Computed values

crystal; space group; case; method; remark; result
cubic IrAl; Pm-3m; free-standing wire, 2.44 nm across and running along [100],, 104 atoms per repeat, as Al52Ir52, 300 K, current along the wire; RPBE on rescaled r2SCAN geometries; not checked against measurements; "ballistic conductance at -0.2 eV relative to the Fermi level 35.3 G₀; ballistic conductance at -0.1 eV relative to the Fermi level 33.3 G₀; ballistic conductance at +0.1 eV relative to the Fermi level 28.8 G₀; ballistic conductance at +0.2 eV relative to the Fermi level 27.7 G₀"
HfO2; Pca21; C on O's site next to C on O's site, charge -1, spin 1/2, on the O site with 4 Hf at a mean 2.18 Å and the O site with 4 Hf at a mean 2.18 Å, about C1 symmetry, nucleus: Hf with 6 O at 2.04 to 2.26 Å and 1 C at 2.45 Å, 3.55 Å from the atom with the most spin, mean of 2 alike; HSE06; "hardly checked against measurements for such a metal; the electron may be partly the host's own; the orbital term is left out, and may be large; the isotropic part lacks core polarization"; "isotropic hyperfine coupling constant of ¹⁷⁷Hf 85.4 MHz; dipolar ¹⁷⁷Hf hyperfine coupling constant T (A∥ = a_iso + 2T) 5.80 MHz"
H/Si(100)-(2×1) with one H at each end of every dimer; -; reaction Si-H* + BMe3 → Si-BMe2* + CH4 (ligand exchange on a hydrogen-ended surface), 1.18 nm² cell; transition-state theory on r2SCAN+rVV10; not checked against measurements; "base-10 logarithm of the forward reaction rate (s⁻¹ per vacant site) for the gaseous reactant at 1 Torr and 100 °C -10.8; base-10 logarithm of the forward reaction rate (s⁻¹ per vacant site) for the gaseous reactant at 1 Torr and 200 °C -8.5; base-10 logarithm of the forward reaction rate (s⁻¹ per vacant site) for the gaseous reactant at 1 Torr and 300 °C -7.0; base-10 logarithm of the forward reaction rate (s⁻¹ per vacant site) for the gaseous reactant at 1 Torr and 400 °C -5.9; log10 of the first-order rate constant in s⁻¹ for barrier crossing from the adsorbed state at 100 °C -3.3; log10 of the first-order rate constant in s⁻¹ for barrier crossing from the adsorbed state at 200 °C -0.3"
deposition of Ti5Si3(s) from 5 Ti(CH3CH(CH3)O)4(g) and 12 SiHCl3(g) with release of 9 SiCl4(g), 20 CH3C(CH3)O(g) and 16 H2(g); -; -; ωB97M-V with measured sublimation enthalpies and rev-vdW-DF2's formation energy of the solid; this method missed its lab check; enthalpy change of the reaction at 298 K 23.81 eV
OH-covered a-InGaZnO4 with 6.9 OH sites per nm²; -; reaction O-H* + In(NMe2)3 → O-In(NMe2)2* + HNMe2 (first ligand exchange), 1.16 nm² cell; r2SCAN+rVV10; "this method missed its lab check on barriers; a barrierless path may exist; a higher saddle may lie on the way; a lower path may exist; one patch of a glass that a learned potential made"; "activation energy from the adsorbed state 0.74 eV; ETS relative to the separated reactants -2.74 eV; reverse energy barrier from the product state before desorption 0.16 eV"
Cl:Si0.5Ge0.5(100)-2×1 with one terminal Cl on each of the two atoms of every dimer; -; one impact of a neutral 5 eV H atom, incident along the normal, on a line that passes 0.53 Å from Cl 2.0 Å above the top and 1.22 Å from Ge at the top, slab at 0 K, depths below the host's highest atom, negative above it; r2SCAN molecular dynamics; one trajectory, not a mean; "potential energy change at 11.4 fs 0.17 eV; potential energy change at 13.5 fs 0.11 eV; potential energy change at 17.7 fs 0.25 eV; potential energy change at 19.8 fs 0.19 eV; potential energy change at 21.9 fs 0.07 eV; potential energy change at 26.1 fs -0.01 eV"
wurtzite GaN; P63mc; Cd on Ga's site next to Mn on Ga's site, charge +1, spin 1, about Cs symmetry, nucleus: Mn with 4 N at 1.74 to 1.83 Å, part of the defect and with the most spin; r2SCAN on HSE06 geometries; not checked against measurements; nuclear quadrupole coupling constant of ⁵⁵Mn 14.6 MHz
amorphous indium gallium zinc oxide with an atomic ratio of In:Ga:Zn = 1:4:1; -; O atom (neighbours Ga at 1.81 Å (which has 4 O), Ga at 1.94 Å (6 O), Ga at 1.98 Å (5 O)), defect-free, quenched sample 1, 1 eV broadening, energy scale calibrated to ZnO's measured peak; r2SCAN with a full core hole; "such values missed their lab check; a learned potential made the glass"; "O K-edge onset energy (σ = 0.25 Mb) 532.48 eV; O K-edge absorption centroid position in the 528–548 eV window 538.85 eV; location of the 1st of 3 maxima in the O K-edge absorption cross-section 534.6 eV; hν at the 2nd of 3 O K-edge absorption maxima 539.2 eV; energy of the 3rd of 3 absorption maxima at the oxygen K edge 540.9 eV"